Computed values

compound; space group; theory; result
PdV₂Se₂S₄; C2/m; r2SCAN+rVV10; "shear modulus 24.4 GPa; tensile modulus 62.2 GPa; Poisson's ratio ν 0.27; density ρ 4.94 g cm⁻³; hydrostatic bulk modulus 37.3 GPa; universal anisotropy index A^U 3.0"
BaCuAs; P6₃/mmc; r2SCAN+rVV10; "ε_1 at 633 nm 14; imaginary relative permittivity (2nk) at 633 nm 15"